DFT results

Crystal, Space group, Functional, Lowest optical phonon at the zone centre (negative if imaginary) [cm⁻¹], Mean electronic relative permittivity, Long-wavelength refractive index (mean over directions), Birefringence (extraordinary less ordinary index), lab value
MgTiO3, Pm-3m, DFT-PBEsol, -248.1, 6.404, 2.531, 0.000, "MgTiO3 (geikielite (hexagonal), R-3): refractive index = 2.19 (mean index)"